Simulation summary

crystal  space group  case  functional  remark  average magnitude of the atomic magnetic moments [Bohr magnetons]  max. abs. site magnetic moment [Bohr magnetons]
Co2Si (dicobalt silicide)  Pnma  randomly placed Co atoms on Si sites, 12.0 per 100 lattice sites, i.e. 36% of the Si sublattice, ferromagnetic initialization  r²SCAN on PBEsol geometries  any ferromagnetism of this host is weak, and may not be real; this functional tends to overestimate metals' moments  1.10  2.04